At the PBE0@PBE level, a (100) thin film of AlGa4P5 (film thickness ~9 Å, {310}-oriented with respect to the parent cubic axes, In in place of the outermost Ga) shows a conduction band minimum below the vacuum level of 2.65 eV.
According to GGA-PBE, Al3CuTi2(010) surface in Cm, #8 (7.7 Å thick film) has a mean distance to the closest neighbouring atom of 2.625 angstrom, an extent of the slab's atomic coordinates along the surface normal of 6.002 angstrom and a shortest interatomic distance of 2.557 angstrom.
At the GGA-PBEsol level, a substitutional titanium impurity at the vanadium site in V2MnK2O7 in P-42_1m, #113 (1-in-4 replacement) shows a substitutional energy of -0.82 eV.
According to r²SCAN, a neutral Al vacancy (next to 3 As and 1 Sb) in Ga3Al2As2Sb3 in Cm (30-atom cell) has an average nearest-neighbor outward relaxation at the defect site of -0.162 angstrom and a maximum host-atom displacement of 0.573 angstrom.
At the GGA-PBE level, HfTi2CN2(010) surface in Immm, #71 (6.7 Å thick film) shows a calculated band gap of 0.00 eV.
According to PBE0@PBE, an atomically thin sheet of SnGeHf2O6 (remark: doubtful) has a conduction band minimum below the vacuum level of 1.89 eV.
At the GGA-PBEsol level, AgCd in R-3m, #166 shows a mean density of states in a window of roughly ±0.4 eV centred on EF of 0.265 states/eV per atom.
At the GGA-PBE level, Si2CGe(11-20) surface in R3m, #160 (5.3 Å thick film) shows a WF of 4.99 eV.